Simulation summary

With r²SCAN ΔSCF on r²SCAN+rVV10 geometries, we obtain for a Br atom (bonded to Hf of the surface) of reacted HBr (split into Br (on Hf) and H (on O)) on bare non-crystalline HfO2 (coverage = 0.84/nm2) (remark: not checked against measurements; one small patch, and a learned potential made the glass; other products may be lower) a core-level Br 3d5/2 binding-energy shift (relative to Br bonded to H in gaseous HBr) of -3.49 eV, an initial-state part of the Br 3d5/2 shift (relative to Br bonded to H in gaseous HBr) of -1.24 eV and a final-state (screening) part of the Br 3d5/2 shift (relative to Br bonded to H in gaseous HBr) of -2.25 eV.